Calculated properties

orthorhombic Hf0.5Zr0.5O2 between W(001) electrodes with 6.0 more O per nm², O atom (bonded to 2 Zr at 2.02 to 2.04 Å and 1 W at 2.17 Å; 2.7 Å from the defect's centre; 2.1 Å into the orthorhombic Hf0.5Zr0.5O2 from the electrode's outer plane that the polarization points towards) at Cl on O's site (1.5 Å into the orthorhombic Hf0.5Zr0.5O2 from the electrode's outer plane that the polarization points towards) in a stack
functional: PBEsol ΔSCF on r2SCAN geometries
remark: atoms' shifts narrowly missed their lab check; one small model of the interface; the stack has a lower, rebuilt form; includes a wider rearrangement of the stack; the shift's zero is unsure by a few tenths of an eV
core-level O 1s binding-energy shift (relative to the mean line 3 to 5.5 Å from the metal in the orthorhombic Hf0.5Zr0.5O2 without the defect): -0.29 eV
initial-state part of the O 1s shift (relative to the mean line 3 to 5.5 Å from the metal in the orthorhombic Hf0.5Zr0.5O2 without the defect): 0.16 eV
final-state (screening) part of the O 1s shift (relative to the mean line 3 to 5.5 Å from the metal in the orthorhombic Hf0.5Zr0.5O2 without the defect): -0.45 eV

Ru(0001)-(2×2) with 0.25 ML of O in hcp sites, O atom (bonded to C, and to 2 Ru of the surface) of intact adsorbed HCHO, θ = 0.99 nm⁻²
functional: RPBE ΔSCF on r2SCAN+rVV10 geometries
remark: not checked against measurements
ΔBE(O 1s) vs. O bonded to C in HCHO(g) (adsorbate-free surface work function Φ added): -3.82 eV